Formula, Symmetry, Theory, Result
Ti2AuSi2, P4/mbm, r2SCAN meta-GGA, imaginary part of the interband dielectric function at 0.5 eV 41; imaginary part of the interband dielectric function at 0.75 eV 32; imaginary part of the interband dielectric function at 1 eV 28; imaginary part of the interband dielectric function at 1.25 eV 27; imaginary part of the interband dielectric function at 1.5 eV 24; imaginary part of the interband dielectric function at 2 eV 22
Ge₂In₂La, "P3̄m1, #164", r2SCAN meta-GGA, imaginary part of the interband dielectric function at 3 eV 18; imaginary part of the interband dielectric function at 5 eV 7.0
AgSc₂Sn, "P4/mmm, #123", r2SCAN meta-GGA, imaginary part of the interband dielectric function at 0.5 eV 39; imaginary part of the interband dielectric function at 0.75 eV 23; imaginary part of the interband dielectric function at 1 eV 25; imaginary part of the interband dielectric function at 1.25 eV 19; imaginary part of the interband dielectric function at 1.5 eV 15; imaginary part of the interband dielectric function at 2 eV 11
AgPd₄Sc₅, "P4/mmm, #123", r2SCAN meta-GGA, imaginary part of the interband dielectric function at 0.5 eV 20; imaginary part of the interband dielectric function at 0.75 eV 11; imaginary part of the interband dielectric function at 1 eV 17; imaginary part of the interband dielectric function at 1.25 eV 9.7; imaginary part of the interband dielectric function at 1.5 eV 6.6; imaginary part of the interband dielectric function at 2 eV 4.9
Ag₆AuPd, "P6̄m2, #187", r2SCAN meta-GGA, imaginary part of the interband dielectric function at 0.5 eV 133; imaginary part of the interband dielectric function at 0.75 eV 34; imaginary part of the interband dielectric function at 1 eV 12; imaginary part of the interband dielectric function at 1.25 eV 6.0; imaginary part of the interband dielectric function at 1.5 eV 5.1; imaginary part of the interband dielectric function at 2 eV 7.0
MnSi₂Ti₂, "P4/mbm, #127", r2SCAN meta-GGA, imaginary part of the interband dielectric function at 3 eV 14; imaginary part of the interband dielectric function at 5 eV 9.6
CoGe₄, "P3₁21, #152", r2SCAN meta-GGA, imaginary part of the interband dielectric function at 0.5 eV 34; imaginary part of the interband dielectric function at 0.75 eV 33; imaginary part of the interband dielectric function at 1 eV 34; imaginary part of the interband dielectric function at 1.25 eV 36; imaginary part of the interband dielectric function at 1.5 eV 41; imaginary part of the interband dielectric function at 2 eV 46
La₂Sb₃Y, "P3̄m1, #164", r²SCAN+rVV10, imaginary part of the interband dielectric function at 0.5 eV 1.2; imaginary part of the interband dielectric function at 0.75 eV 9.3; imaginary part of the interband dielectric function at 1 eV 12; imaginary part of the interband dielectric function at 1.25 eV 14; imaginary part of the interband dielectric function at 1.5 eV 12; imaginary part of the interband dielectric function at 2 eV 10
Ca₂In₃Pt₂, "C2/m, #12", r2SCAN meta-GGA, imaginary part of the interband dielectric function at 3 eV 8.3; imaginary part of the interband dielectric function at 5 eV 5.8
Ba3Rh2Sn3, Cmcm, r2SCAN meta-GGA, imaginary part of the interband dielectric function at 0.5 eV 53; imaginary part of the interband dielectric function at 0.75 eV 37; imaginary part of the interband dielectric function at 1 eV 23; imaginary part of the interband dielectric function at 1.25 eV 17; imaginary part of the interband dielectric function at 1.5 eV 14; imaginary part of the interband dielectric function at 2 eV 12
Ag₁₂Al₃In, "P4/mmm, #123", r2SCAN meta-GGA, imaginary part of the interband dielectric function at 3 eV 6.5; imaginary part of the interband dielectric function at 5 eV 4.0
YZnAl2, Cmcm, r2SCAN meta-GGA, imaginary part of the interband dielectric function at 0.5 eV 48; imaginary part of the interband dielectric function at 0.75 eV 48; imaginary part of the interband dielectric function at 1 eV 35; imaginary part of the interband dielectric function at 1.25 eV 30; imaginary part of the interband dielectric function at 1.5 eV 25; imaginary part of the interband dielectric function at 2 eV 22
MgCrIn5, P4/mmm, r2SCAN meta-GGA, imaginary part of the interband dielectric function at 0.5 eV 108; imaginary part of the interband dielectric function at 0.75 eV 84; imaginary part of the interband dielectric function at 1 eV 64; imaginary part of the interband dielectric function at 1.25 eV 48; imaginary part of the interband dielectric function at 1.5 eV 37; imaginary part of the interband dielectric function at 2 eV 24
Sc4GeC2As, P-6m2, r2SCAN meta-GGA, imaginary part of the interband dielectric function at 3 eV 8.4; imaginary part of the interband dielectric function at 5 eV 7.9
GeSc₂Zn₁₆, "R3m, #160", r2SCAN meta-GGA, imaginary part of the interband dielectric function at 3 eV 25; imaginary part of the interband dielectric function at 5 eV 5.3
LaMgGa, Pnma, r2SCAN meta-GGA, imaginary part of the interband dielectric function at 0.5 eV 61; imaginary part of the interband dielectric function at 0.75 eV 52; imaginary part of the interband dielectric function at 1 eV 39; imaginary part of the interband dielectric function at 1.25 eV 34; imaginary part of the interband dielectric function at 1.5 eV 26; imaginary part of the interband dielectric function at 2 eV 22
CaCuAl2, Cmcm, r2SCAN meta-GGA, imaginary part of the interband dielectric function at 0.5 eV 32; imaginary part of the interband dielectric function at 0.75 eV 35; imaginary part of the interband dielectric function at 1 eV 24; imaginary part of the interband dielectric function at 1.25 eV 25; imaginary part of the interband dielectric function at 1.5 eV 18; imaginary part of the interband dielectric function at 2 eV 19
CuGa₅Zr, "P4/mmm, #123", r2SCAN meta-GGA, imaginary part of the interband dielectric function at 0.5 eV 78; imaginary part of the interband dielectric function at 0.75 eV 59; imaginary part of the interband dielectric function at 1 eV 48; imaginary part of the interband dielectric function at 1.25 eV 35; imaginary part of the interband dielectric function at 1.5 eV 33; imaginary part of the interband dielectric function at 2 eV 27
CaIrP, "I4₁md, #109", r2SCAN meta-GGA, imaginary part of the interband dielectric function at 0.5 eV 49; imaginary part of the interband dielectric function at 0.75 eV 42; imaginary part of the interband dielectric function at 1 eV 26; imaginary part of the interband dielectric function at 1.25 eV 25; imaginary part of the interband dielectric function at 1.5 eV 23; imaginary part of the interband dielectric function at 2 eV 13
C₂ScTe₂Zr₃, "P3m1, #156", r2SCAN meta-GGA, imaginary part of the interband dielectric function at 0.5 eV 50; imaginary part of the interband dielectric function at 0.75 eV 33; imaginary part of the interband dielectric function at 1 eV 23; imaginary part of the interband dielectric function at 1.25 eV 21; imaginary part of the interband dielectric function at 1.5 eV 18; imaginary part of the interband dielectric function at 2 eV 10
FeMoSb, "F4̄3m, #216", r2SCAN meta-GGA, imaginary part of the interband dielectric function at 0.5 eV 41; imaginary part of the interband dielectric function at 0.75 eV 19; imaginary part of the interband dielectric function at 1 eV 9.5; imaginary part of the interband dielectric function at 1.25 eV 8.1; imaginary part of the interband dielectric function at 1.5 eV 13; imaginary part of the interband dielectric function at 2 eV 31
PtRhTiZn, "I4̄m2, #119", r2SCAN meta-GGA, imaginary part of the interband dielectric function at 0.5 eV 21; imaginary part of the interband dielectric function at 0.75 eV 22; imaginary part of the interband dielectric function at 1 eV 17; imaginary part of the interband dielectric function at 1.25 eV 18; imaginary part of the interband dielectric function at 1.5 eV 21; imaginary part of the interband dielectric function at 2 eV 28
Al₂CLaMn₂, "P4/mmm, #123", r2SCAN meta-GGA, imaginary part of the interband dielectric function at 0.5 eV 66; imaginary part of the interband dielectric function at 0.75 eV 29; imaginary part of the interband dielectric function at 1 eV 32; imaginary part of the interband dielectric function at 1.25 eV 26; imaginary part of the interband dielectric function at 1.5 eV 25; imaginary part of the interband dielectric function at 2 eV 17
LaRhS, "P6̄m2, #187", r2SCAN meta-GGA, imaginary part of the interband dielectric function at 0.5 eV 5.2; imaginary part of the interband dielectric function at 0.75 eV 5.3; imaginary part of the interband dielectric function at 1 eV 4.5; imaginary part of the interband dielectric function at 1.25 eV 7.3; imaginary part of the interband dielectric function at 1.5 eV 20; imaginary part of the interband dielectric function at 2 eV 13
Fe₃IrSc₂, "P6₃/mmc, #194", r2SCAN meta-GGA, imaginary part of the interband dielectric function at 3 eV 17; imaginary part of the interband dielectric function at 5 eV 8.7
Pt2AsO6, P42/mnm, r2SCAN meta-GGA, imaginary part of the interband dielectric function at 0.5 eV 11; imaginary part of the interband dielectric function at 0.75 eV 5.2; imaginary part of the interband dielectric function at 1 eV 7.6; imaginary part of the interband dielectric function at 1.25 eV 11; imaginary part of the interband dielectric function at 1.5 eV 9.5; imaginary part of the interband dielectric function at 2 eV 6.6
Al₃LaSc₅, "P6₃/mcm, #193", r2SCAN meta-GGA, imaginary part of the interband dielectric function at 0.5 eV 58; imaginary part of the interband dielectric function at 0.75 eV 41; imaginary part of the interband dielectric function at 1 eV 36; imaginary part of the interband dielectric function at 1.25 eV 28; imaginary part of the interband dielectric function at 1.5 eV 23; imaginary part of the interband dielectric function at 2 eV 15
Au₃Ba₂BiSn₄, "P4̄m2, #115", r2SCAN meta-GGA, imaginary part of the interband dielectric function at 0.5 eV 70; imaginary part of the interband dielectric function at 0.75 eV 43; imaginary part of the interband dielectric function at 1 eV 30; imaginary part of the interband dielectric function at 1.25 eV 24; imaginary part of the interband dielectric function at 1.5 eV 26; imaginary part of the interband dielectric function at 2 eV 20
Ni₂Pt₃Ru₄, "C2/m, #12", r2SCAN meta-GGA, imaginary part of the interband dielectric function at 0.5 eV 187; imaginary part of the interband dielectric function at 0.75 eV 146; imaginary part of the interband dielectric function at 1 eV 122; imaginary part of the interband dielectric function at 1.25 eV 96; imaginary part of the interband dielectric function at 1.5 eV 75; imaginary part of the interband dielectric function at 2 eV 40
In₃NiPt₂Sc₃, "P6̄2m, #189", r2SCAN meta-GGA, imaginary part of the interband dielectric function at 0.5 eV 25; imaginary part of the interband dielectric function at 0.75 eV 24; imaginary part of the interband dielectric function at 1 eV 24; imaginary part of the interband dielectric function at 1.25 eV 30; imaginary part of the interband dielectric function at 1.5 eV 27; imaginary part of the interband dielectric function at 2 eV 26
Ir₂MgSc, "P4/mmm, #123", r2SCAN meta-GGA, imaginary part of the interband dielectric function at 0.5 eV 27; imaginary part of the interband dielectric function at 0.75 eV 16; imaginary part of the interband dielectric function at 1 eV 16; imaginary part of the interband dielectric function at 1.25 eV 11; imaginary part of the interband dielectric function at 1.5 eV 11; imaginary part of the interband dielectric function at 2 eV 20
Ca₅Ga₄In, "P4/mmm, #123", r2SCAN meta-GGA, imaginary part of the interband dielectric function at 3 eV 8.9; imaginary part of the interband dielectric function at 5 eV 4.1